Simulation summary

compound  case  functional  remark  quadrupole coupling C_Q of ⁷¹Ga [MHz]
amorphous InGaZnO₄ generated with a cooling rate of 270 K/ps  Ga atom (bonded to 6 O at 1.91 to 2.19 Å), defect-free, quenched sample 6  HSE06 on r2SCAN geometries  such values missed their lab check; a learned potential made the glass  -5.8